Computed values

* orthorhombic NiTa$_{2}$Se$_{5}$ (021) surface (Cmcm), outermost layer Se, subsurface Se, Ta, Ni and Se: r2SCAN+rVV10 directionally averaged tensile surface stress 0.3 N/m
* Sc6Se5S (C2/m), (10-1) surface, ending in Sc over Sc4Se5S: r2SCAN directionally averaged tensile surface stress 2.6 N/m
* Cu2CdSiSe4 (Pmn21), (120) surface, ending in CuSe over CdSe and Se: r2SCAN directionally averaged tensile surface stress 0.0 N/m
* monoclinic Bi$_{4}$Sb$_{2}$S$_{9}$ (11$\bar{2}$) surface (C2/c), outermost layer 3 S, subsurface 3 S and Bi$_{4}$Sb$_{2}$: r2SCAN+rVV10 directionally averaged tensile surface stress 0.1 N/m
* orthorhombic RuPuB$_{2}$ (100) surface (Pnma), outermost layer Ru, subsurface 2 B: r2SCAN directionally averaged tensile surface stress 1.2 N/m
* rhombohedral Cr$_{2}$Se$_{3}$ (11$\bar{2}$6) surface, outermost layer 3 Se, subsurface Cr: r2SCAN directionally averaged tensile surface stress 0.9 N/m
* orthorhombic ZnRh$_{2}$V (001) surface (Pmmm), outermost layer half a plane of Zn, subsurface Rh: r2SCAN directionally averaged tensile surface stress 3.9 N/m
* orthorhombic In$_{4}$HgTe$_{3}$ (100) surface (Pmn2$_{1}$), outermost layer half a plane of Te, subsurface In: r2SCAN+rVV10 directionally averaged tensile surface stress 0.9 N/m
* tetragonal Cu$_{2}$As (100) surface (P4/nmm), outermost layer Cu$_{2}$As, subsurface Cu$_{2}$As: r2SCAN directionally averaged tensile surface stress 0.6 N/m
* triclinic AgOF (11$\bar{1}$) surface (P$\bar{1}$), outermost layer AgOF, subsurface AgOF: r2SCAN directionally averaged tensile surface stress 0.8 N/m
* orthorhombic Ga$_{2}$Lu (001) surface (Imma), outermost layer Lu, subsurface 2 Ga: r2SCAN directionally averaged tensile surface stress 0.8 N/m
* tetragonal Pt$_{8}$Ni (301) surface (I4/mmm), outermost layer Pt8Ni, subsurface Pt8Ni: r2SCAN directionally averaged tensile surface stress 4.8 N/m